* PbSb2O6 [P-31m]: r²SCAN heat of formation -1.54 eV per atom
* Mg8Sc15CrO32 [No. 166]: PBE0 heat of formation -3.39 eV per atom
* MgHf3N4 [C2/m]: r²SCAN heat of formation -1.79 eV per atom
* La4As2O [No. 139]: r2SCAN+rVV10 heat of formation -1.78 eV per atom
* Pd2Cu [I4/mmm]: r²SCAN heat of formation -0.08 eV per atom
* Mg3(PO4)2 (magnesium phosphate) [No. 166]: r²SCAN heat of formation -2.76 eV per atom; vs experiment: Mg3(PO4)2 (P21/c): formation enthalpy = -3780.7 kJ/mol (298 K)
* Ca6Ga7O16 [I-43d]: r²SCAN heat of formation -2.54 eV per atom
* Y3AlC [Pm-3m]: r2SCAN+rVV10 heat of formation -0.54 eV per atom
* Sr2Cr3As2O2 [No. 139]: r2SCAN+rVV10 heat of formation -1.59 eV per atom
* Li3Pt [No. 225]: r²SCAN heat of formation -0.42 eV per atom
* Al10Si2O19 [No. 36]: HSE06 heat of formation -3.04 eV per atom
* K2Mg(CO3)2 (potassium magnesium carbonate) [No. 166]: r2SCAN+rVV10 heat of formation -2.11 eV per atom